Computed values

Within r2SCAN, HgLi6Sn [R-3m] is found to have a N(EF) of 0.32 per eV per atom.

Within r2SCAN, Ta5Ga3 [I4/mcm] is found to have a N(EF) of 0.54 per eV per atom.

Al2GaTi [P4/mmm] was studied in r2SCAN, where its N(EF) equals 0.56 per eV per atom.

Within r2SCAN, Ca2FeIr3Si4 [P-4m2] is found to have a N(EF) of 0.53 per eV per atom.

Within r2SCAN, FePtRhZn [F-43m] is found to have a N(EF) of 0.83 per eV per atom.

Within r2SCAN, GaGe3Sr2 [Cm] is found to have a N(EF) of 0.33 per eV per atom.

Sc3ZrCo4 [P4/mmm] was studied in r2SCAN, where its N(EF) equals 0.37 per eV per atom.

C2InTi3 MAX phase was studied in r2SCAN, where its N(EF) equals 0.27 per eV per atom.

Y2NiPd3Ga4 [P-4m2] was studied in r2SCAN, where its N(EF) equals 0.61 per eV per atom.

LaCoZn [P-62m] was studied in r2SCAN, where its N(EF) equals 0.66 per eV per atom.

Within r2SCAN, LaNi [Cmcm] is found to have a N(EF) of 0.79 per eV per atom.

CHfSbZr [P-3m1] was studied in r2SCAN, where its N(EF) equals 0.46 per eV per atom.

Fe4Pd5Rh [C2/m] was studied in r2SCAN, where its N(EF) equals 0.80 per eV per atom.

Within r2SCAN, FeGeIr4Zn2 [P4/mmm] is found to have a N(EF) of 0.17 per eV per atom.

Within r2SCAN, CuIrMgNb [F-43m] is found to have a N(EF) of 1.26 per eV per atom.

Au2Ge3Sr2 [Cmcm] was studied in r2SCAN, where its N(EF) equals 0.28 per eV per atom.

As2Se3Sn6Te [C2/m] was studied in r2SCAN+rVV10, where its N(EF) equals 0.40 per eV per atom.

MgTi2 [I4/mmm] was studied in r2SCAN, where its N(EF) equals 0.48 per eV per atom.

Nb2S5SeW [Cm] was studied in r2SCAN+rVV10, where its N(EF) equals 0.57 per eV per atom.

Within r2SCAN+rVV10, MoNb2Se6 [C2/m] is found to have a N(EF) of 0.30 per eV per atom.

Ag2CoF5 [Pbam] was studied in r2SCAN+U+rVV10, where its N(EF) equals 0.58 per eV per atom.

LiRhSnZn [F-43m] was studied in r2SCAN, where its N(EF) equals 0.35 per eV per atom.

Within r2SCAN, PdS5V2 [C2/m] is found to have a N(EF) of 0.19 per eV per atom.

Within r2SCAN+U+rVV10, Cl6Mo2NaO2 [C2/m] is found to have a N(EF) of 0.22 per eV per atom.

In2Se [C2/m] was studied in r2SCAN+rVV10, where its N(EF) equals 0.28 per eV per atom.

tetragonal O5PV2 was studied in r2SCAN+U, where its N(EF) equals 0.059 per eV per atom.

Within r2SCAN+rVV10, Ba3OPd [C2/c] is found to have a N(EF) of 0.53 per eV per atom.

Within r2SCAN, Nb3Se6V [P6_322] is found to have a N(EF) of 0.073 per eV per atom.

PuRh3 [Pm-3m] was studied in r2SCAN, where its N(EF) equals 0.83 per eV per atom.

Within r2SCAN, Cu3S4Si [I-42m] is found to have a N(EF) of 0.83 per eV per atom.

Within r2SCAN, AsBiP2Zr4 [P-6m2] is found to have a N(EF) of 0.24 per eV per atom.

MgV2Ni9 [P4/mmm] was studied in r2SCAN, where its N(EF) equals 0.24 per eV per atom.